- VF5 in Pnma: r²SCAN+rVV10 mean on site force constant (V) 721 N/m, mean on site force constant (F) 186 N/m
- Pb2As3O6Br in P21/m, #11: r2SCAN mean on site force constant (Pb) 91 N/m, mean on site force constant (As) 377 N/m, mean on site force constant (O) 203 N/m, mean on site force constant (Br) 24 N/m